Computed values

* CaPt6B4 [P-3m1]: DFT-r2SCAN interband ε2 (3 eV) 9.4, interband ε2 (5 eV) 7.1